HSE06 on r2SCAN geometries gives a Ga atom (bonded to 5 O; 3.79 Å from the defect) at interstitial H (charge +1; as a hydroxyl; nearest metals Ga at 2.4 Å, Zn at 2.6 Å, Ga at 2.6 Å, Zn at 3.1 Å and Ga at 3.1 Å) in amorphous Ga-Zn mixed oxide with a molar Ga-to-Zn ratio of 5:1 (remark: such values missed their lab check; a learned potential made the glass; includes a lasting rearrangement of the glass) a ⁷¹Ga quadrupole coupling constant (C_Q) of 7.1 MHz.